Calculated properties

- a regular Si-O bond near the interface of SiO2 on the polar faces of Al0.25Ga0.75N, 1.4 Å into the amorphous SiO2 from interface 2, the N face, (000-1), of Al0.25Ga0.75N against SiO2, total charge 0, reaction: Si-O + H2 → Si-H + H-O: r²SCAN+rVV10 + transition-state theory with a kT/h prefactor (remark: one path at one site in one model; the bonds that change differ from those named; the products have a lower arrangement; not checked against measurements) zero-point-corrected log10 of the reverse reaction rate in s⁻¹ at 125 °C 0.1, zero-point-corrected log10 of the reverse reaction rate in s⁻¹ at 400 °C 5.6
- amorphous Ga-Zn-O with Ga:Zn = 5:1, Ga atom (bonded to 4 O; 3.85 Å from the defect) at an O vacancy holding one H (charge +1; as H on metal; the missing O was bonded to 2 Ga and 1 Zn; nearest metals Ga at 2.0 Å, Ga at 2.0 Å, Zn at 2.6 Å, Ga at 3.1 Å and Ga at 3.3 Å): r²SCAN (remark: not checked against measurements; a learned potential made the glass; without the cell's charged background, about 0.2 eV higher per unit of positive charge; with the core hole its sign may differ) Ga 1s binding energy shift without final-state effects, relative to the Ga average in the defect-free film 0.16 eV, initial-state Ga 1s core-level binding energy shift relative to the same atom in the defect-free structure -0.01 eV
- In2O3 in the amorphous phase, hydroxyl's O at interstitial H (charge +1): r²SCAN with half a core hole (remark: such values missed their lab check; a learned potential made the glass; some sites aren't minima in HSE06; some sites include a lasting rearrangement of the glass) O K-edge XAS centroid (528–548 eV, 1 eV broadening, calibrated to the measured ZnO peak, averaged over 29 sites) 539.78 eV, min E_centroid across 29 sites for O K-edge XAS (528–548 eV, 1 eV broadening, calibrated on the measured ZnO peak) 539.02 eV, O K-edge absorption centroid (528–548 eV, 1 eV broadening, calibrated to the measured ZnO peak, maximum over 29 sites) 540.37 eV, 1σ spread of the O K-edge absorption centroid over 29 sites 0.26 eV, 6-site mean of the normalised first moment M_1/M_0 of the O K-edge XAS for absorbers bonded to 2 In (528–548 eV integration window, 1 eV broadening, calibrated against the measured ZnO peak) 539.68 eV, 22-site mean of the normalised first moment M_1/M_0 of the O K-edge XAS for absorbers bonded to 3 In (528–548 eV integration window, 1 eV broadening, calibrated against the measured ZnO peak) 539.81 eV
- Ag atom occupying an Ir site in amorphous Ir45Ta55, site average: r²SCAN (remark: this method missed its lab check; a learned potential made the glass; only 2 sites gave a value; sites were chosen for an easy hop of the host's atom) excess activation energy of vacancy-mediated hopping over Ir's own (hop barrier difference less vacancy binding) -0.36 eV